Computed values

Formula; Symmetry; Functional; Result
MgTi2Ir3; P4/mmm; DFT (r2SCAN); "Ti 3d projected DOS at the Fermi level (states/eV per Ti atom) 0.75; Ir 5d projected DOS at the Fermi level (states/eV per Ir atom) 0.36"
PuPt2In7; I4/mmm; DFT (r2SCAN); "Pu 6d projected DOS at the Fermi level (states/eV per Pu atom) 0.55; Pu 5f projected DOS at the Fermi level (states/eV per Pu atom) 2.74; Pt 5d projected DOS at the Fermi level (states/eV per Pt atom) 0.19; In 5s projected DOS at the Fermi level (states/eV per In atom) 0.045; In 5p projected DOS at the Fermi level (states/eV per In atom) 0.33"
Ag14AuSn; Amm2; DFT (r2SCAN); "Ag 4d projected DOS at the Fermi level (states/eV per Ag atom) 0.045; Au 5d projected DOS at the Fermi level (states/eV per Au atom) 0.085; Sn 5s projected DOS at the Fermi level (states/eV per Sn atom) 0.10; Sn 5p projected DOS at the Fermi level (states/eV per Sn atom) 0.61"
BaSrSn3; Cmcm; DFT (r2SCAN); "Ba 5d projected DOS at the Fermi level (states/eV per Ba atom) 0.29; Sr 4d projected DOS at the Fermi level (states/eV per Sr atom) 0.29; Sn 5s projected DOS at the Fermi level (states/eV per Sn atom) 0.052; Sn 5p projected DOS at the Fermi level (states/eV per Sn atom) 0.30"
EuC6; P63/mmc; DFT (r2SCAN); "Eu 5d projected DOS at the Fermi level (states/eV per Eu atom) 0.44; Eu 4f projected DOS at the Fermi level (states/eV per Eu atom) 0.31; C 2p projected DOS at the Fermi level (states/eV per C atom) 0.12"
MgCuGa2; Cmcm; DFT (r2SCAN); "Cu 3d projected DOS at the Fermi level (states/eV per Cu atom) 0.049; Ga 4s projected DOS at the Fermi level (states/eV per Ga atom) 0.055; Ga 4p projected DOS at the Fermi level (states/eV per Ga atom) 0.22"
Mg2Ru5B4; Pbam; DFT (r2SCAN); "Ru 4d projected DOS at the Fermi level (states/eV per Ru atom) 0.78; B 2p projected DOS at the Fermi level (states/eV per B atom) 0.093"
Ni5CuAl4; P4/mmm; DFT (r2SCAN); "Ni 3d projected DOS at the Fermi level (states/eV per Ni atom) 0.48; Cu 3d projected DOS at the Fermi level (states/eV per Cu atom) 0.11; Al 3p projected DOS at the Fermi level (states/eV per Al atom) 0.23"